Calculated properties

We ran r2SCAN on orthorhombic Ba$_3$In$_9$Bi$_2$ [Immm] and found that its formation energy per atom is -0.48 eV per atom.
When monoclinic C$_8$H$_5$F$_2$N$_3$S [P2$_1$/c] is calculated with r2SCAN+rVV10 shifted to the HSE06 gap, the refractive index n (λ → ∞) is 1.89, the clamped-ion dielectric permittivity ε(∞) is 3.56, the real part of the complex refractive index at 589 nm is 1.97, the Δn(λ → ∞) is 0.490, the birefringence value (Δn) at λ = 589 nm is 0.596 and the Abbe no. is 13.